| Compound | Case | Theory | Remark | Result |
|---|---|---|---|---|
| amorphous In-Ga-Zn oxide (In:Ga:Zn = 3:1:2) | O atom (bonded to 3 In and 1 Zn; 2.71 Å from the defect) at an O vacancy holding one H (charge +1; as H on metal; the missing O was bonded to 3 In; nearest metals In at 2.0 Å, In at 2.3 Å, In at 2.5 Å, Zn at 3.6 Å and In at 3.7 Å) | HSE06 on r2SCAN geometries | such values missed their lab check; a learned potential made the glass | ¹⁷O quadrupolar coupling constant C_Q -1.95 MHz |
| low-density non-crystalline InGaZnO4 (mass density 5.24 g/cm³) | O atom (bonded to 2 Ga and 1 Zn; 3.06 Å from the defect) at interstitial H (charge -1; as a hydroxyl; nearest metals Zn at 2.4 Å, In at 2.7 Å, Zn at 2.8 Å, In at 2.9 Å and In at 2.9 Å) | HSE06 on r2SCAN geometries | such values missed their lab check; a learned potential made the glass; it may ionize in a larger cell; metals trap two of the electrons, and in HSE06 such forms are almost never as stable as charge +1; the sign means little, as η is near 1 | ¹⁷O quadrupolar coupling constant C_Q 5.78 MHz |
| amorphous In-Ga-Zn-O (In:Ga:Zn = 1:2:1) | O atom (bonded to 2 In and 1 Ga at 1.90 to 2.18 Å), non-defective cell, melt-quench realization 2 | HSE06 on r2SCAN geometries | such values missed their lab check; a learned potential made the glass | ¹⁷O quadrupolar coupling constant C_Q 3.96 MHz |
| amorphous In-Ga-Zn-O (In:Ga:Zn = 4:2:3) | O atom (bonded to 3 In at 2.07 to 2.14 Å), non-defective cell, melt-quench realization 3 | r2SCAN meta-GGA | such values missed their lab check; a learned potential made the glass | ¹⁷O quadrupolar coupling constant C_Q 3.39 MHz; ηQ 0.82 |
| amorphous In-Ga-O with In:Ga = 1:1 | O atom (neighbours Ga at 1.87 Å (which has 4 O), In at 2.15 Å (6 O), In at 2.19 Å (6 O); 3.26 Å from the defect) at an O vacancy (charge +2; the missing O was bonded to 1 In and 2 Ga; nearest metals Ga at 1.8 Å, In at 2.3 Å, Ga at 2.7 Å, Ga at 2.8 Å and In at 3.2 Å) | HSE06 on r2SCAN geometries | such values missed their lab check; a learned potential made the glass; includes a lasting rearrangement of the glass | ¹⁷O quadrupolar coupling constant C_Q 3.73 MHz; ηQ 0.43 |
| amorphous In-Ga-Zn-O (In:Ga:Zn = 10:1:1) | O atom (bonded to 3 In; 3.09 Å from the defect) at interstitial H (charge +1; as a hydroxyl; nearest metals Zn at 2.4 Å, In at 2.6 Å, Ga at 2.6 Å, In at 2.7 Å and In at 2.8 Å) | HSE06 on r2SCAN geometries | such values missed their lab check; a learned potential made the glass | ¹⁷O quadrupolar coupling constant C_Q 4.04 MHz |
| amorphous In-Ga-Zn-O (In:Ga:Zn = 1:3:2) | O atom (bonded to 2 Ga and 1 Zn at 1.81 to 2.04 Å), non-defective cell, melt-quench realization 5 | r2SCAN with semicore states | such values missed their lab check; a learned potential made the glass | ¹⁷O quadrupolar coupling constant C_Q -4.89 MHz |
| amorphous In-Ga-Zn-O (In:Ga:Zn = 2:1:1) | O atom (bonded to 2 In, 1 Ga and 1 Zn; 3.19 Å from the defect) at an O vacancy (charge +2; the missing O was bonded to 2 In and 2 Zn; nearest metals Zn at 2.2 Å, Zn at 2.4 Å, In at 2.5 Å, In at 2.7 Å and Ga at 2.9 Å) | LAK on r2SCAN geometries | such values missed their lab check; a learned potential made the glass; includes a lasting rearrangement of the glass | ¹⁷O quadrupolar coupling constant C_Q 3.68 MHz |
| amorphous In-Ga-Zn-O (In:Ga:Zn = 2:3:1) | O atom (bonded to 1 In, 1 Ga and 2 Zn at 1.96 to 2.21 Å), non-defective cell, melt-quench realization 2 | HSE06 on r2SCAN geometries | such values missed their lab check; a learned potential made the glass | ¹⁷O quadrupolar coupling constant C_Q -2.32 MHz |
| amorphous Ga2O3 | O atom (bonded to 3 Ga at 1.82 to 1.93 Å), defect-free, quenched sample 2 | r2SCAN meta-GGA | such values missed their lab check; a learned potential made the glass | ¹⁷O quadrupolar coupling constant C_Q 6.43 MHz; ηQ 0.17 |
| amorphous In-Zn-O with In:Zn = 5:1 | O atom (bonded to 4 In at 2.07 to 2.20 Å), non-defective cell, melt-quench realization 1 | HSE06 on r2SCAN geometries | such values missed their lab check; a learned potential made the glass | ¹⁷O quadrupolar coupling constant C_Q -3.06 MHz |
| amorphous In-Zn oxide (In:Zn = 1:5) | O atom (bonded to 3 Zn at 1.89 to 1.93 Å), defect-free, quenched sample 1 | HSE06 on r2SCAN geometries | such values missed their lab check; a learned potential made the glass | ¹⁷O quadrupolar coupling constant C_Q 3.06 MHz |
| amorphous Ga-Zn-O with Ga:Zn = 5:1 | O atom (of a hydroxyl; neighbours Zn at 1.95 Å (which has 5 O), Ga at 1.96 Å (5 O); H at 0.969 Å; 0.97 Å from the defect) at interstitial H (charge -1; as a hydroxyl; nearest metals Zn at 2.4 Å, Ga at 2.4 Å, Ga at 2.9 Å, Ga at 3.1 Å and Ga at 3.6 Å) | HSE06 on r2SCAN geometries | such values missed their lab check; a learned potential made the glass; metals trap two of the electrons, and in HSE06 such forms are almost never as stable as charge +1; includes a lasting rearrangement of the glass | ¹⁷O quadrupolar coupling constant C_Q 8.01 MHz; ηQ 0.74 |
| amorphous In-Ga-Zn-O (In:Ga:Zn = 2:1:3) | O atom (bonded to 3 In and 1 Zn; 2.52 Å from the defect) at an O vacancy holding one H (charge +1; as H on metal; the missing O was bonded to 1 In and 2 Zn; nearest metals Zn at 2.0 Å, Zn at 2.2 Å, In at 2.5 Å, Zn at 3.0 Å and In at 3.1 Å) | r2SCAN meta-GGA | such values missed their lab check; a learned potential made the glass; the sign means little, as η is near 1 | ¹⁷O quadrupolar coupling constant C_Q -1.79 MHz; ηQ 0.93 |
| amorphous In-Ga-Zn oxide (In:Ga:Zn = 3:1:1) | O atom (bonded to 3 In and 1 Zn; 2.81 Å from the defect) at an O vacancy holding one H (charge +1; as H on metal; the missing O was bonded to 2 In and 2 Zn; nearest metals Zn at 2.0 Å, In at 2.1 Å, In at 2.4 Å, Zn at 2.6 Å and Zn at 3.1 Å) | r2SCAN meta-GGA | such values missed their lab check; a learned potential made the glass | ¹⁷O quadrupolar coupling constant C_Q 2.31 MHz; ηQ 0.48 |
| amorphous In-Ga-Zn oxide (In:Ga:Zn = 4:1:1) | O atom (bonded to 3 In; 3.77 Å from the defect) at an O vacancy holding two H (charge +2; as one H on metal and a hydroxyl; the missing O was bonded to 4 In; nearest metals In at 2.1 Å, In at 2.2 Å, In at 2.3 Å, In at 2.7 Å and In at 3.6 Å) | LAK on r2SCAN geometries | such values missed their lab check; a learned potential made the glass; includes a lasting rearrangement of the glass | ¹⁷O quadrupolar coupling constant C_Q 4.73 MHz |